Calculated properties

## HfN in P63/mmc, -3% biaxial strain in the (0001) plane
DFT (LDA) results
remark: doubtful
mean Fermi velocity: 5.224 10⁵ m/s

## awaruite (Ni3Fe)
LAK results
remark: doubtful
mean Fermi velocity: 4.037 10⁵ m/s